First-principles data

When K on Ba's site in NaBa4Sb3O12 [Im-3m] is calculated with r2SCAN with HSE06 band edges (remark: further charges may be stable), the number of unpaired electrons (q = 0) is 1 and the number of unpaired electrons (q = -1) is 0.00. We ran r2SCAN+rVV10 with HSE06 band edges on V_Zn in ordered RbZnAs0.5P0.5 [P-6m2] (1f position, fractional coordinates 2/3, 1/3, 0.5, growth conditions that best promote this defect) (remark: further charges may be stable) and found that its energy of formation for net charge -1 with the electron chemical potential at the VBM is 1.94 eV and its energy of formation for net charge -2 with the electron chemical potential at the VBM is 3.09 eV. When CrB-type HfAl(021) [Cmcm] (Al termination above Hf) is calculated with r²SCAN, the mean tensile surface stress (τ_11 + τ_22)/2 is 2.4 N/m. We ran r2SCAN+rVV10 with HSE06 band edges on N_Te in In2Te2Se [Cc] (site 4a: 0.15 0.28 0.9) (remark: further charges may be stable) and found that its ZPL (e⁻ capture at q = 0) is 1.45 eV, its reorganisation energy λ for electron capture by a centre of charge 0 is 0.31 eV, its average phonon energy for electron capture in charge state 0 is 21 meV, its lower bound to the Huang-Rhys S factor for electron capture at a centre in charge state 0 is 15.0, its classical NMP barrier (e⁻ capture, initial charge state 0) is 1.04 eV and its luminescence peak if a centre of charge 0 captures an electron radiatively is 1.14 eV. When H vacancy in Dy(H2PO2)3 [C2/m] (site 8j at 0.24 0.19 0.87) is calculated with HSE (remark: By its imaginary polar vibration the perfect crystal would distort at 0 K, and these numbers are for the undistorted form; 4f levels left out), the (+/0) donor level above the valence band is 3.03 eV, the (+/0) donor level below the conduction band is 3.70 eV, the (0/-) acceptor level above the valence band is 3.87 eV and the (0/-) acceptor level below the conduction band is 2.86 eV. We ran r²SCAN on half-Heusler TiNiSb and found that its calculated bandgap energy is 0.00 eV. When Te vacancy in InAlTe3 [Cc] (site 4a at 0.39 0.43 0.65) is calculated with r2SCAN+rVV10 with HSE06 band edges (remark: further charges may be stable), the PL band width W(300 K) for hole capture by the -1 state is 0.33 eV. We ran r²SCAN on the (110) surface of WGe2 (tungsten digermanide) [I4/mmm] (WGe2 termination above WGe2) and found that its change in distance of the outermost W atoms from the slab midplane on relaxation is -0.18 Å and its change in distance of the outermost Ge atoms from the slab midplane on relaxation is 0.11 Å. When DySBr(013) [Pmmn] (Br termination above Dy, Br, 2 S, Dy and Br) is calculated with r2SCAN+rVV10, the E_surf is 0.32 J/m2. When Sc4Ir7Ge6(110) [Im-3m] (2 Ir termination above 2 Ge) is calculated with r²SCAN, the work function is 4.94 eV. We ran r²SCAN on the (210) surface of Mg3ZnO4 [P-43m] (ending in half a plane of Mg over half a plane of O, Mg (out of MgZn) and 2 O, from the bulk band edges) and found that its electron affinity χ is 2.41 eV. When NdCu4Al8(110) [I4/mmm] (a half layer of NdCu2 termination above 2 Al) is calculated with r²SCAN, the mean tensile surface stress (τ_11 + τ_22)/2 is 1.3 N/m.